Calculated properties

## PbP in Fm-3m
G0W0 from r2SCAN results
lifetime of electrons at 2 eV by G0W0: 15.1 fs
inelastic mean free path of electrons at 2 eV by G0W0: 11.5 nm
inelastic mean free path of electrons at 5 eV by G0W0: 2.6 nm
lifetime of holes at 2 eV by G0W0: 4.1 fs
inelastic mean free path of holes at 2 eV by G0W0: 4.3 nm

## copper telluride (Cu5Te4) in Pmm2, start: r²SCAN
G0W0 from r2SCAN results
lifetime of electrons at 2 eV by G0W0: 17.0 fs
inelastic mean free path of electrons at 2 eV by G0W0: 6.8 nm
lifetime of holes at 2 eV by G0W0: 4.3 fs
inelastic mean free path of holes at 2 eV by G0W0: 0.7 nm
inelastic mean free path of electrons at 5 eV by G0W0: 1.0 nm

## intermetallic VW3 in Fm-3m
G0W0 from r2SCAN results
lifetime of electrons at 2 eV by G0W0: 16.4 fs
inelastic mean free path of electrons at 2 eV by G0W0: 9.0 nm
inelastic mean free path of electrons at 5 eV by G0W0: 1.1 nm
lifetime of holes at 2 eV by G0W0: 10.2 fs
inelastic mean free path of holes at 2 eV by G0W0: 4.1 nm

## intermetallic TiAu3 in Pmmn, start: r²SCAN
G0W0 from r2SCAN results
lifetime of electrons at 2 eV by G0W0: 1.5 fs
inelastic mean free path of electrons at 2 eV by G0W0: 0.9 nm
lifetime of holes at 2 eV by G0W0: 6.7 fs
inelastic mean free path of holes at 2 eV by G0W0: 3.1 nm
inelastic mean free path of electrons at 5 eV by G0W0: 0.8 nm

## calcium niobium nitride (CaNbN2) in R-3m
G0W0 from r2SCAN results
lifetime of electrons at 2 eV by G0W0: 2.2 fs
inelastic mean free path of electrons at 2 eV by G0W0: 0.6 nm
inelastic mean free path of electrons at 5 eV by G0W0: 0.8 nm
lifetime of holes at 2 eV by G0W0: 14.6 fs
inelastic mean free path of holes at 2 eV by G0W0: 4.5 nm

## CsBa3Ca4 in P4/mmm, start: r²SCAN
G0W0 from r2SCAN results
lifetime of electrons at 2 eV by G0W0: 2.2 fs
inelastic mean free path of electrons at 2 eV by G0W0: 0.5 nm
lifetime of holes at 2 eV by G0W0: 1.2 fs
inelastic mean free path of holes at 2 eV by G0W0: 0.7 nm
inelastic mean free path of electrons at 5 eV by G0W0: 0.2 nm

## Ge3Si3As in Pnma, start: r²SCAN
G0W0 from r2SCAN results
lifetime of electrons at 2 eV by G0W0: 4.9 fs
inelastic mean free path of electrons at 2 eV by G0W0: 2.6 nm
lifetime of holes at 2 eV by G0W0: 20.7 fs
inelastic mean free path of holes at 2 eV by G0W0: 11.5 nm
inelastic mean free path of electrons at 5 eV by G0W0: 1.4 nm

## intermetallic HgCdGa in I4mm
G0W0 from r2SCAN results
lifetime of electrons at 2 eV by G0W0: 11.8 fs
inelastic mean free path of electrons at 2 eV by G0W0: 17.8 nm
inelastic mean free path of electrons at 5 eV by G0W0: 3.6 nm
lifetime of holes at 2 eV by G0W0: 9.7 fs
inelastic mean free path of holes at 2 eV by G0W0: 12.2 nm

## B2 TaMo
G0W0 from r2SCAN results
lifetime of electrons at 2 eV by G0W0: 17.5 fs
inelastic mean free path of electrons at 2 eV by G0W0: 10.8 nm
inelastic mean free path of electrons at 5 eV by G0W0: 1.5 nm
lifetime of holes at 2 eV by G0W0: 4.4 fs
inelastic mean free path of holes at 2 eV by G0W0: 1.5 nm

## palladium phosphide (PdP) in P63/mmc
G0W0 from r2SCAN results
lifetime of electrons at 2 eV by G0W0: 6.1 fs
inelastic mean free path of electrons at 2 eV by G0W0: 3.7 nm
inelastic mean free path of electrons at 5 eV by G0W0: 2.4 nm
lifetime of holes at 2 eV by G0W0: 7.9 fs
inelastic mean free path of holes at 2 eV by G0W0: 4.9 nm

## hafnium germanide (HfGe) in Pnma, start: r²SCAN
G0W0 from r2SCAN results
lifetime of electrons at 2 eV by G0W0: 12.5 fs
inelastic mean free path of electrons at 2 eV by G0W0: 6.3 nm
lifetime of holes at 2 eV by G0W0: 12.1 fs
inelastic mean free path of holes at 2 eV by G0W0: 4.4 nm
inelastic mean free path of electrons at 5 eV by G0W0: 0.8 nm

## intermetallic TiIn3 in I4/mmm
G0W0 from r2SCAN results
lifetime of electrons at 2 eV by G0W0: 3.9 fs
inelastic mean free path of electrons at 2 eV by G0W0: 1.5 nm
inelastic mean free path of electrons at 5 eV by G0W0: 1.3 nm
lifetime of holes at 2 eV by G0W0: 5.4 fs
inelastic mean free path of holes at 2 eV by G0W0: 4.9 nm

## intermetallic Ag2HgCd2 in I4/mmm
G0W0 from r2SCAN results
lifetime of electrons at 2 eV by G0W0: 18.7 fs
inelastic mean free path of electrons at 2 eV by G0W0: 26.0 nm
inelastic mean free path of electrons at 5 eV by G0W0: 5.2 nm
lifetime of holes at 2 eV by G0W0: 14.5 fs
inelastic mean free path of holes at 2 eV by G0W0: 17.6 nm

## HfWC2 in R-3m
G0W0 from r2SCAN results
lifetime of electrons at 2 eV by G0W0: 5.7 fs
inelastic mean free path of electrons at 2 eV by G0W0: 2.1 nm
inelastic mean free path of electrons at 5 eV by G0W0: 1.7 nm
lifetime of holes at 2 eV by G0W0: 10.4 fs
inelastic mean free path of holes at 2 eV by G0W0: 7.0 nm

## WC in Fm-3m
G0W0 from r2SCAN results
lifetime of electrons at 2 eV by G0W0: 3.0 fs
inelastic mean free path of electrons at 2 eV by G0W0: 1.1 nm
inelastic mean free path of electrons at 5 eV by G0W0: 1.8 nm
lifetime of holes at 2 eV by G0W0: 9.3 fs
inelastic mean free path of holes at 2 eV by G0W0: 7.5 nm

## Mo2C (dimolybdenum carbide) in Pn-3m
G0W0 from r2SCAN results
lifetime of electrons at 2 eV by G0W0: 3.8 fs
inelastic mean free path of electrons at 2 eV by G0W0: 1.2 nm
inelastic mean free path of electrons at 5 eV by G0W0: 0.4 nm
lifetime of holes at 2 eV by G0W0: 3.5 fs
inelastic mean free path of holes at 2 eV by G0W0: 1.0 nm

## yttrium zirconium nitride (Y3ZrN4) in Cmmm, start: r²SCAN
G0W0 from r2SCAN results
lifetime of electrons at 2 eV by G0W0: 5.9 fs
inelastic mean free path of electrons at 2 eV by G0W0: 4.0 nm
inelastic mean free path of electrons at 5 eV by G0W0: 1.3 nm

## lutetium tantalum boride (LuTaB4) in P6/mmm
G0W0 from r2SCAN results
lifetime of electrons at 2 eV by G0W0: 18.0 fs
inelastic mean free path of electrons at 2 eV by G0W0: 12.3 nm
inelastic mean free path of electrons at 5 eV by G0W0: 2.7 nm
lifetime of holes at 2 eV by G0W0: 18.6 fs
inelastic mean free path of holes at 2 eV by G0W0: 11.2 nm

## aluminum silicide (Al15Si4) in I-43d, start: r²SCAN
G0W0 from r2SCAN results
lifetime of electrons at 2 eV by G0W0: 11.7 fs
inelastic mean free path of electrons at 2 eV by G0W0: 7.7 nm
lifetime of holes at 2 eV by G0W0: 10.9 fs
inelastic mean free path of holes at 2 eV by G0W0: 7.7 nm
inelastic mean free path of electrons at 5 eV by G0W0: 1.4 nm

## hexagonal palladium silicide
G0W0 from r2SCAN results
lifetime of electrons at 2 eV by G0W0: 18.4 fs
inelastic mean free path of electrons at 2 eV by G0W0: 11.0 nm
inelastic mean free path of electrons at 5 eV by G0W0: 2.3 nm
lifetime of holes at 2 eV by G0W0: 16.9 fs
inelastic mean free path of holes at 2 eV by G0W0: 2.1 nm

## bismuth antimonide (Bi2Sb) in P-3m1
G0W0 from r2SCAN results
lifetime of electrons at 2 eV by G0W0: 7.6 fs
inelastic mean free path of electrons at 2 eV by G0W0: 12.9 nm
inelastic mean free path of electrons at 5 eV by G0W0: 2.6 nm
lifetime of holes at 2 eV by G0W0: 6.7 fs
inelastic mean free path of holes at 2 eV by G0W0: 7.4 nm

## Sc3HfN4 in I4/mmm
G0W0 from r2SCAN results
lifetime of electrons at 2 eV by G0W0: 6.5 fs
inelastic mean free path of electrons at 2 eV by G0W0: 5.4 nm
inelastic mean free path of electrons at 5 eV by G0W0: 0.9 nm

## intermetallic TlIn4 in I4/m, start: r²SCAN
G0W0 from r2SCAN results
lifetime of electrons at 2 eV by G0W0: 10.8 fs
inelastic mean free path of electrons at 2 eV by G0W0: 15.4 nm
lifetime of holes at 2 eV by G0W0: 9.4 fs
inelastic mean free path of holes at 2 eV by G0W0: 9.3 nm
inelastic mean free path of electrons at 5 eV by G0W0: 3.4 nm

## alpha-tungsten monoboride
G0W0 from r2SCAN results
lifetime of electrons at 2 eV by G0W0: 8.6 fs
inelastic mean free path of electrons at 2 eV by G0W0: 4.1 nm
inelastic mean free path of electrons at 5 eV by G0W0: 1.4 nm
lifetime of holes at 2 eV by G0W0: 12.9 fs
inelastic mean free path of holes at 2 eV by G0W0: 7.3 nm

## intermetallic TaW4Ru in P4mm, start: r²SCAN
G0W0 from r2SCAN results
lifetime of electrons at 2 eV by G0W0: 9.9 fs
inelastic mean free path of electrons at 2 eV by G0W0: 4.4 nm
lifetime of holes at 2 eV by G0W0: 13.5 fs
inelastic mean free path of holes at 2 eV by G0W0: 5.9 nm
inelastic mean free path of electrons at 5 eV by G0W0: 1.2 nm

## CrB-type scandium monosilicide
G0W0 from r2SCAN results
lifetime of electrons at 2 eV by G0W0: 6.1 fs
inelastic mean free path of electrons at 2 eV by G0W0: 2.6 nm
inelastic mean free path of electrons at 5 eV by G0W0: 0.5 nm
lifetime of holes at 2 eV by G0W0: 7.8 fs
inelastic mean free path of holes at 2 eV by G0W0: 2.8 nm

## magnesium copper silicide (Mg2Cu6Si3) in Ibam, start: r²SCAN
G0W0 from r2SCAN results
lifetime of electrons at 2 eV by G0W0: 12.5 fs
inelastic mean free path of electrons at 2 eV by G0W0: 7.2 nm
lifetime of holes at 2 eV by G0W0: 17.9 fs
inelastic mean free path of holes at 2 eV by G0W0: 2.9 nm
inelastic mean free path of electrons at 5 eV by G0W0: 1.7 nm

## intermetallic Mg3Au4Zn in P4/mmm
G0W0 from r2SCAN results
lifetime of electrons at 2 eV by G0W0: 12.9 fs
inelastic mean free path of electrons at 2 eV by G0W0: 16.8 nm
inelastic mean free path of electrons at 5 eV by G0W0: 3.9 nm
lifetime of holes at 2 eV by G0W0: 13.0 fs
inelastic mean free path of holes at 2 eV by G0W0: 13.9 nm

## SrCa2 in Immm, start: r²SCAN
G0W0 from r2SCAN results
lifetime of electrons at 2 eV by G0W0: 2.7 fs
inelastic mean free path of electrons at 2 eV by G0W0: 1.1 nm
lifetime of holes at 2 eV by G0W0: 1.5 fs
inelastic mean free path of holes at 2 eV by G0W0: 1.1 nm
inelastic mean free path of electrons at 5 eV by G0W0: 0.2 nm

## intermetallic W3Al in Pm-3n
G0W0 from r2SCAN results
lifetime of electrons at 2 eV by G0W0: 12.3 fs
inelastic mean free path of electrons at 2 eV by G0W0: 5.8 nm
inelastic mean free path of electrons at 5 eV by G0W0: 1.1 nm
lifetime of holes at 2 eV by G0W0: 13.0 fs
inelastic mean free path of holes at 2 eV by G0W0: 4.0 nm

## In4Te3 (tetraindium tritelluride) in R-3m, start: r²SCAN
G0W0 from r2SCAN results
lifetime of electrons at 2 eV by G0W0: 12.3 fs
inelastic mean free path of electrons at 2 eV by G0W0: 8.8 nm
lifetime of holes at 2 eV by G0W0: 10.1 fs
inelastic mean free path of holes at 2 eV by G0W0: 5.9 nm
inelastic mean free path of electrons at 5 eV by G0W0: 2.4 nm

## nickel telluride (Ni2Te) in P63/mmc
G0W0 from r2SCAN results
lifetime of electrons at 2 eV by G0W0: 5.4 fs
inelastic mean free path of electrons at 2 eV by G0W0: 3.9 nm
inelastic mean free path of electrons at 5 eV by G0W0: 1.7 nm
lifetime of holes at 2 eV by G0W0: 2.2 fs
inelastic mean free path of holes at 2 eV by G0W0: 0.3 nm